Calculated properties

Compound & Space group & Method & Electron-phonon coupling λ with 0.1 holes per atom in r2SCAN & Logarithmic mean energy of the phonons that couple with 0.1 holes per atom in r2SCAN [meV] & Superconducting temperature by anisotropic theory with 0.1 holes per atom in r2SCAN [K] & Superconducting temperature with 0.1 holes per atom in r2SCAN [K] \\
\hline
3R beta-CuSCN & - & DFT-r2SCAN & 0.18 & 13.9 & 0.0 & 0.0 \\
monoclinic ordered ZnSnSb1.5P0.5 & C2 & DFT-r2SCAN & 0.37 & 10.8 & 0.3 & 0.3 \\
monoclinic Ag2HgGeS4 & Pc & DFT-r2SCAN & 0.56 & 8.0 & 1.5 & 1.3 \\
AgAlTe2 & I-42d & DFT-r2SCAN & 0.53 & 6.1 & 1.0 & 0.9 \\
orthorhombic ordered CdSe0.25S0.75 & Pmn21 & DFT-r2SCAN & 0.18 & 7.3 & 0.0 & 0.0 \\
rhombohedral ordered Hg0.8Zn0.2Te & R3m & DFT-r2SCAN & 0.27 & 4.3 & 0.0 & 0.0 \\
orthorhombic Ag2CdSiS4 & Pmn21 & DFT-r2SCAN & 0.49 & 6.9 & 0.8 & 0.7 \\
cubic ordered Ga0.875Al0.125P & F-43m & DFT-r2SCAN & 0.32 & 22.7 & 0.2 & 0.2 \\
tetragonal AgIn3P2Se2 & P-4m2 & DFT-r2SCAN & 0.20 & 9.0 & 0.0 & 0.0 \\
Ag2CdSnTe3S & Cm & DFT-r2SCAN & 0.30 & 5.8 & 0.0 & 0.0 \\
tetragonal Ag2ZnSiTe4 & I-4 & DFT-r2SCAN & 0.43 & 7.7 & 0.5 & 0.4 \\
stannite-type Cu2ZnGeS4 & - & DFT-r2SCAN & 0.31 & 17.1 & 0.1 & 0.1 \\